First-principles data

formula; space group; case; method; remark; result
w-ZnO(10-10) (wurtzite) following HF adsorption on the clean surface to θ = 3.0 nm⁻²; -; reaction HF(g) → HF(surface, split or whole), 1.34 nm² surface cell; HSE06//r²SCAN+rVV10; not checked against measurements; "coverage-averaged reaction energy, 0 → this coverage -1.57 eV; average reaction energy from 1.5 per nm² to this coverage -1.54 eV"
thermal ALD of CoSi2 on Si-terminated CoSi2(111) from Co(EtCp)2, then SiH3Cl; -; doses: 10 Pa for 2 s then 100 Pa for 10 s, with 5 s purges; a mean-field microkinetic model on RPBE//rev-vdW-DF2 (worse than guessing on published processes); "this model missed its lab check; growth from the precursor alone may be false; the model has no sink for the precursor's carbon, so any that stays limits growth; no growth of CoSi2; that may be false, as this functional puts deposition too far uphill"; "net Co GPC at 100 °C 0.00 atoms/nm²; net Si GPC at 100 °C 0.00 atoms/nm²; net Co GPC at 200 °C 0.00 atoms/nm²; net Si GPC at 200 °C 0.00 atoms/nm²; net Co GPC at 400 °C 0.00 atoms/nm²; net Si GPC at 400 °C 0.00 atoms/nm²"
Si27C18O45H54 model of organosilicate glass (SiCOH) with a methyl-to-silicon ratio of 2:3; -; reaction Si-CH3 + CH3OH → Si-OCH3 + CH4 of one molecule with one Si-CH3 bond, at one 1.83 Å Si–C linkage selected for a low-energy saddle point, target Si bonded to 3 O and 1 C, leaving C to 3 H and 1 Si, with Si–C–X angles of 111°, 111° and 111°; transition-state theory on r²SCAN+rVV10; "not checked against measurements; the glass is a bond-switching model; no tunnelling or back reaction"; log₁₀(k_0/s⁻¹) at 900 °C, with the zero-point term absorbed into the prefactor k_0 12.0
ZrN; Fm-3m; interstitial Al; RPBE on r²SCAN geometries; not checked against measurements; solution energy of Al relative to bulk Al 7.93 eV
amorphous Al2O3 with 7.2 OH/nm²; -; "reaction [C4H10O3P]* + Mo(PhEt)2 → [C4H10O3P]Mo(PhEt)* + PhEt (Mo(PhEt)2 = bis(ethylbenzene)molybdenum) at a full inhibitor layer of butylphosphonic acid (bound by BuPO3H2 + OH* → PC4H10O3* + H2O; 5.4 per nm²), less one molecule per cell,, surface cell area 1.11 nm², p = 10 Pa"; transition-state theory on HSE06-D3(BJ)//r²SCAN+rVV10; "not checked against measurements; crowded by its periodic images; from a constrained structure, not a true saddle; one patch of a glass that a learned potential made; the products lie above the transition state; the reference layer relaxed to a lower form; the separated products may be too high; the slab has a lower form; with estimated vibrations"; "log10 of the net rate per site in s⁻¹ at 150 °C, ignoring competing reactions -23.4; log10 of the net rate per site in s⁻¹ at 250 °C, ignoring competing reactions -19.1; log10 of the net rate per site in s⁻¹ at 350 °C, ignoring competing reactions -16.3"
monoclinic (P21/c) ZrO2 with Al on 6.25% of the cation sites and V on 6.25% of the cation sites; -; stress-free, one quasi-random Zr28Al2V2O64 cell; HSE06; not checked against measurements; mean optical dielectric constant 4.55
HCOOH on Mo(110) with 10.7 preadsorbed F atoms per nm²; -; surface cell area 1.12 nm²; optB88-vdW//rev-vdW-DF2; "the same calculation in rev-vdW-DF2 missed its lab check on clean surfaces; the layer rearranges into a higher form than its reference, and a lower one may exist; the layer has a lower arrangement that the search missed"; "energy of adsorption (negative = exothermic) -1.40 eV; adsorption energy relative to that on the clean surface (positive = destabilized) 0.32 eV"
OH⁻-induced Si–Si cleavage of Si(SiH3)(OH)2-SiH3 in water (cluster model for Si); -; with 3 extra explicit water molecules and 1 M etchant, via an associative route; DLPNO-CCSD(T)/CBS//B3LYP-D4 plus ωB97M-V/SMD solvation; this method missed its lab check; "activation free energy at 25 °C (largest rise from the reactants or any earlier minimum) 51.3 kJ/mol; decadic logarithm of the Eyring–Polanyi rate per bond in s⁻¹ at 25 °C with etchant at 1 mol dm⁻³ 3.8"